Calculated properties

The etch step CH3F(g) → CH3 (on 1 O) + F (on 2 Ga), with the surface's Ga-O parted (CH3F breaking its C-F bond) on β-Ga2O3(010) (clean surface) (1.37 nm² surface cell) was studied in r2SCAN+rVV10 (remark: the surface is metastable, as it has a lower form; charges from the smooth valence density), where its net atomic charge of the reacting Ga in the TS from Bader analysis equals 1.88 e, its net atomic charge of the reacting O in the TS from Bader analysis equals -1.18 e, its net atomic charge of the reacting C in the TS from Bader analysis equals -0.04 e and its net atomic charge of the reacting F in the TS from Bader analysis equals -0.71 e.